Calculated properties

DFT-r2SCAN gives CeTh₃O₈(0001) surface [R3̄m] a surface formation energy of 0.93 J/m2.
DFT-r2SCAN gives V₂SiO₅(001) surface [I4₁/amd] (remark: may be polar) a surface formation energy of 2.21 J/m2.